Crystal, Case, Theory, Remark, "log10 k_fwd (k_fwd in s⁻¹, adsorbed reactant) at 250 °C"
a-SiO2 slab with 4.1 surface OH per nm², "reaction O-[C3H9Si]* + ZnEt2 → O-ZnEt* + [C3H9Si]Et (ZnEt2 = diethylzinc) at a full inhibitor layer of (dimethylamino)trimethylsilane (bound by SiMe3(NMe2) + H* → SiC3H9* + C2H7N; 2.8 per nm²), less one molecule per cell,, at a gas pressure of 10 Pa, in a 1.45 nm² simulation cell", transition-state theory on ωB97M-V//r²SCAN+rVV10, not checked against measurements; one patch of a glass that a learned potential made; the slab has a lower form; with estimated vibrations, -8.8
amorphous Si3N4 bearing 4.3 fluorine atoms and 4.3 NH groups per square nanometer, "reaction F* + RuO4 → RuO4F* (bound by one of its O in the place of that F), at a gas pressure of 10 Pa, in a 1.16 nm² simulation cell", transition-state theory on HSE06-D3(BJ)//r²SCAN+rVV10, r2SCAN+rVV10 missed its lab check on sticking probabilities; a higher saddle may lie on the way; its edge-sharing tetrahedra may be unusually reactive; one patch of a glass that a learned potential made; the slab has a lower form; with estimated vibrations, -5.9